Simulation summary

Within PET-OMat-S (machine-learned potential), AuGaTe2 (R3m) is found to have an average volume per atom of 31.9 Å³ per atom.
Within DFT-r2SCAN, Sn2Si3 (C2/m) (+3.6% shear, axes [001] and [010]) is found to have an E_strained − E_unstrained of 5.609 meV atom⁻¹ and a shear stress component of 1.970 GPa.
Ca2LaNbO6 (Pmm2) was studied in MACE-MPA-0 (machine-learned potential), where its lowest zone-center optical phonon frequency (negative if imaginary) equals -136.6 cm-1.
Cd2SSe (P3m1) (-1.5% biaxial strain in the (11-20) plane) was studied in Stillinger-Weber (force field), where its average volume per atom equals 25.7 Å³ per atom.
Within WC, Li2S (Pn-3m) is found to have a m_e* of 0.39 m_0.
A 2D slab of Mo2ZrSe6 (in the Hf2ZrSe6 lattice) was studied in DFT-r2SCAN, where its work function Φ equals 5.81 eV.
A 2D slab of Mo3WS8 was studied in DFT-PBE, where its mean nearest-neighbor separation equals 2.419 Å, its separation of the outermost nuclei along the surface normal equals 3.473 Å, its lattice constant a equals 6.375 Å, its lattice parameter b equals 11.45 Å and its mean distance d_avg of the 3 nearest atoms from the S site equals 2.446 Å.
cubic TiAl3 was studied in DFT-PBEsol, where its B_0 equals 112 GPa. Experimentally, TiAl3 (tI8, I4/mmm) has a bulk modulus of 105.6 GPa (polycrystal, average of single-crystal constants).